[DFT-PBEsol] (101)-oriented Rh3Ni4 surface (I4/mmm), slab thickness = 7.8 Å: net magnetic moment μ = 0.60 μB/atom
[PET-MAD-S 1.6 (machine-learned potential)] Ra2CuPoO6 (Fm-3m), Sb_Po, 1-in-4 replacement: substitutional energy = -2.52 eV
[DFT-r2SCAN] TiIrRhGa (I-4m2), neutral V_Ga, 32-atom supercell, referenced to the pure elements: E_f = 2.86 eV
[DFT-r2SCAN] CaLaSe2 (I41/amd), neutral La_Ca, 32-atom supercell: near-Fermi-level density of states (DOS, window half-width ≈ 0.4 eV) = 0.403 states/eV per atom